Simulation summary

Experiment gives InPO4 (Cmcm) a density of 4.9 g/cm³. DFT-HSE06 predicts that orthorhombic InPO4 (space group Cmmm) has a length of lattice vector a of 6.241 Å, a b-axis length of 6.663 Å, a c of 2.851 Å, a mass per unit volume of 5.877 g/cm³, an average nearest-neighbor distance of 1.762 Å and a minimum distance from P to its nearest neighbors of 1.624 Å.

DFT-PBEsol predicts that Y2Sc2CSb2 (space group I4/mmm) has a B_0 of 87 GPa.